{"compound": "KF·2H2O", "space_group": "Pmc21, No. 26", "system": "F on the O site, site 2b at 0.5 0.21 0.6", "method": "r2SCAN+rVV10 with HSE06 band edges", "trap level Et − Ev (+1/−1) [eV]": 4.36, "trap depth Ec − Et (+1/−1) [eV]": 2.92}
{"compound": "HoZn3", "space_group": "Pnma, No. 62", "system": "(101) face, HoZn termination above Zn", "method": "DFT (r2SCAN)", "E_vac − EF [eV]": 3.64}
{"compound": "Nd3FeGaSe7", "space_group": "P63", "system": "(11-20) surface, ending in Nd over Nd and Se", "method": "DFT (r2SCAN)", "remark": "4f moments left out", "site-projected magnetic moment of the outermost Fe atoms [Bohr magnetons]": 3.40}
{"compound": "In2SnO5", "space_group": "Cmcm, No. 63", "system": "vacancy on the Sn sublattice, in the growth that favours it most", "method": "r2SCAN with HSE06 band edges", "defect formation energy at the valence band maximum (q = -3) [eV]": 13.94}
{"compound": "Rb2NaAl6F21", "space_group": "C2, No. 5", "system": "vacancy on the F sublattice, site 4c at 0.14 0.72 0.12", "method": "r2SCAN with HSE06 band edges", "remark": "By its imaginary polar vibration the perfect crystal would distort at 0 K, and these numbers are for the undistorted form", "number of unpaired electrons in the +1 charge state": 0.00, "number of unpaired electrons in the 0 charge state": 1, "number of unpaired electrons in the -1 charge state": 0.00}
{"compound": "AgInTe2", "space_group": "I-42d", "system": "F on Te's site, in the growth that favours it most", "method": "r2SCAN+rVV10 with HSE06 band edges", "defect formation energy at the valence band maximum (q = +1) [eV]": 1.04, "defect formation energy at the valence band maximum (q = 0) [eV]": 1.97, "defect formation energy at the valence band maximum (q = -1) [eV]": 2.40}
{"compound": "InVO4", "space_group": "Cmcm", "system": "(110) surface, ending in O over V and 2 O, from the bulk band edges", "method": "hybrid DFT (HSE06)", "EA [eV]": 6.48}
{"compound": "SrY2O4", "space_group": "Cmcm", "system": "Zr on Y's site, in the growth that favours it most", "method": "r2SCAN with HSE06 band edges", "remark": "further charges may be stable", "formation energy with the Fermi level at midgap [eV]": -1.40}
{"compound": "Nb6InSb", "space_group": "Pm-3, No. 200", "system": "(110) face, a half layer of InSb termination above 2 Nb", "method": "DFT (r2SCAN)", "E_vac − EF [eV]": 4.06}
{"compound": "HoCuS2", "space_group": "Pnma, No. 62", "system": "substitutional Zr on the Ho site", "method": "r2SCAN with HSE06 band edges", "remark": "further charges may be stable", "number of unpaired electrons outside 4f shells in charge state +1": 0.00, "number of unpaired electrons outside 4f shells in charge state 0": 1}
{"compound": "Zr3Ni2PdAl3", "space_group": "P-62m, No. 189", "system": "(11-21) face, 2 Ni termination above 2 Zr", "method": "DFT (r2SCAN)", "E_vac − EF [eV]": 4.06}
{"compound": "ScAlN2", "space_group": "Pmc21, No. 26", "system": "(110) face, ScAlN2 termination above ScAlN2, from the bulk band edges", "method": "DFT (r2SCAN)", "EA [eV]": 1.13}